{"formula": "Hf2Sn", "sg": "I4/mmm", "case": "+1.5% biaxial strain in the (001) plane", "xc": "PBEsol", "Fermi velocity averaged over the Fermi surface [10⁵ m/s]": 3.345, "ΔE vs. the undeformed cell [meV per atom]": 6.327, "mean in-plane normal stress in the tension-positive convention [GPa]": 3.108}
{"formula": "HgIrLi2", "sg": "I4/mmm, #139", "xc": "HSE06", "remark": "doubtful", "Fermi velocity averaged over the Fermi surface [10⁵ m/s]": 8.841}
{"formula": "AuCuIn2", "sg": "P-6m2, #187", "xc": "LDA", "remark": "doubtful", "Fermi velocity averaged over the Fermi surface [10⁵ m/s]": 9.316}
{"formula": "alpha-Ta2C", "sg": "P-3m1", "case": "-4.5% biaxial strain in the (10-10) plane, other dimensions held", "xc": "r2SCAN", "remark": "doubtful", "Fermi velocity averaged over the Fermi surface [10⁵ m/s]": 4.644}
{"formula": "NbWMo2", "sg": "Fm-3m, #225", "case": "constrained to the NbWCr2 lattice", "xc": "LDA", "remark": "doubtful", "Fermi velocity averaged over the Fermi surface [10⁵ m/s]": 7.329}
{"formula": "NiAg", "sg": "Pmma", "xc": "rSCAN", "remark": "doubtful", "Fermi velocity averaged over the Fermi surface [10⁵ m/s]": 2.718}
{"formula": "rock-salt zinc telluride", "sg": "Fm-3m, #225", "xc": "PBEsol", "remark": "doubtful", "Fermi velocity averaged over the Fermi surface [10⁵ m/s]": 6.795}
{"formula": "Ag2CuIn", "sg": "P4/mmm, #123", "xc": "r2SCAN", "remark": "doubtful", "Fermi velocity averaged over the Fermi surface [10⁵ m/s]": 12.41}
{"formula": "RuIr3", "sg": "Pm-3m", "case": "on the lattice of FeIr3", "xc": "r2SCAN", "remark": "doubtful", "Fermi velocity averaged over the Fermi surface [10⁵ m/s]": 6.914}
{"formula": "UAl3", "sg": "Pm-3m", "case": "+0.75% uniaxial strain along [001]", "xc": "TM", "remark": "not the ground state; doubtful", "Fermi velocity averaged over the Fermi surface [10⁵ m/s]": 2.507}
{"formula": "L12 ZrPt3", "sg": "Pm-3m", "xc": "r2SCAN", "remark": "doubtful", "Fermi velocity averaged over the Fermi surface [10⁵ m/s]": 3.890}
{"formula": "Hf2FeMg", "sg": "P4/mmm, #123", "xc": "PBEsol", "remark": "doubtful", "Fermi velocity averaged over the Fermi surface [10⁵ m/s]": 2.706}